DFT results

When tetragonal IrPtVZn (P4mm, tetragonal) is calculated with r2SCAN, the atomic volume is 14.0 Å^3/atom.

When tetragonal Au4Ga3InSr2 (P-4m2, tetragonal) is calculated with r2SCAN, the Bader partial charge averaged over Sr sites is 1.45 e, the Bader partial charge averaged over Au sites is -1.06 e, the Bader partial charge averaged over In sites is 0.40 e and the Bader partial charge averaged over Ga sites is 0.31 e.

When monoclinic Cl5NSi2 (P21/c, monoclinic) is calculated with r2SCAN+rVV10, the m_e* at 21° from a is 0.58 mₑ, the electron effective mass along b is 0.62 mₑ and the electron mass 21° off the ab-plane normal is 0.87 mₑ.

When orthorhombic Al5CuTi6 (Cmmm, orthorhombic) is calculated with r2SCAN, the max. atomic-sphere spin moment m_s is 0.81 μB and the relative energy of the lowest-lying non-altermagnetic spin structure (lowest altermagnet taken as zero) is -13 meV per magnetic atom.

When triclinic F3NiO (P-1, triclinic) is calculated with r2SCAN+U+rVV10, the calculated band gap is 1.13 eV.

When monoclinic Mg5O6V (C2/m, monoclinic) is calculated with r2SCAN+U, the average vanadium spin moment with its induced spin polarisation included is 3 μB.

When monoclinic CeRbSe3Sn (P21/m, monoclinic) is calculated with r2SCAN+rVV10, the net magnetization is 0.17 Bohr magnetons per atom.

When Sr2LaSbO6 (Fm-3m) is calculated with HSE06, the calculated lowest direct bandgap is 5.09 eV, the calculated E_g (with SOC) is 5.09 eV and the calculated minimum vertical band gap in the presence of SOC is 5.09 eV.

We ran r2SCAN on hexagonal Na9Sn4 (P63/mmc, hexagonal) and found that its incompressibility is 20 GPa.

We ran HSE06 on monoclinic Ho2K3ScTe6 (C2/m, monoclinic) (remark: 4f levels left out) and found that its calculated band gap is 1.79 eV.

We ran r2SCAN on orthorhombic Cl2CuF2Rb2 (Immm, orthorhombic) and found that its first-neighbor distance r(Cu–F) is 2.02 angstrom, its first-neighbor distance r(Cu–Cl) is 2.26 angstrom and its first-neighbor distance r(Rb–F) is 2.75 angstrom.

We ran r2SCAN+rVV10 on Y3SiTe2 (C2/c) and found that its atomic volume is 27.7 Å^3/atom.